Within r2SCAN, CaMg2Se3 [No. 71] is found to have a calculated smallest valence-to-conduction band gap at the same k-point of 2.941 eV.
SrAl2Te4 [No. 97] (biaxial ε∥ = -2.25%, (001) plane) was studied in r2SCAN+D3(BJ), where its calculated smallest valence-to-conduction band gap at the same k-point equals 1.942 eV.
Within MS2, MgIn2SnAs4 [No. 121] (biaxial ε∥ = +0.5%, (001) plane) is found to have a calculated smallest valence-to-conduction band gap at the same k-point of 0.466 eV.
Within DD-RSH-CAM, ordered Cd0.5Hg0.5S [No. 8] is found to have a calculated smallest valence-to-conduction band gap at the same k-point of 1.452 eV.
CsK3AuCl3 [Pm-3m] (+1.5% biaxial strain in the (111) plane) was studied in HISS+SOC, where its calculated smallest valence-to-conduction band gap at the same k-point equals 4.517 eV.
Within DD-r2SCANH, Hg3TeS2 [No. 5] is found to have a calculated smallest valence-to-conduction band gap at the same k-point of 2.196 eV.
Within r2SCAN, CdInSbSe [No. 160] (remark: doubtful: the gap is so narrow that the bands may be crossed or inverted) is found to have a calculated smallest valence-to-conduction band gap at the same k-point of 0.119 eV.
Within LDA+SOC, K2LiIrH6 [No. 164] is found to have a calculated smallest valence-to-conduction band gap at the same k-point of 3.051 eV.
In3GaTeS3 [Pm] was studied in LDA (remark: doubtful: it relaxed to a cell whose proportions differ from the given one's by over 8%), where its calculated smallest valence-to-conduction band gap at the same k-point equals 1.098 eV.
Within GW (G0W0@PBE), LiCdSeI [No. 160] is found to have a calculated smallest valence-to-conduction band gap at the same k-point of 2.463 eV.
MgCd2ZnS4 [No. 156] was studied in HSE06, where its calculated smallest valence-to-conduction band gap at the same k-point equals 2.624 eV.
Within HSE06, YScAl2N4 [P4mm] is found to have a calculated smallest valence-to-conduction band gap at the same k-point of 1.269 eV.